Simulation summary

At the hybrid DFT (HSE06) level, a vacant O site near the interface of orthorhombic-phase HfO2(100) on amorphous SiO2 (2.1 Å from interface 2 in a-SiO2, coordinated by 2 Si) (remark: one site in one model; a metastable level; this method missed its lab check; includes rebonding) shows an unrelaxed +1 → 0 transition level above the valence band of orthorhombic HfO2 of 2.62 eV, an ionic relaxation energy in charge state 0 after a vertical transition from charge state +1 of 2.05 eV and a ΔQ (+1/0) of 3.2 amu^½ Å.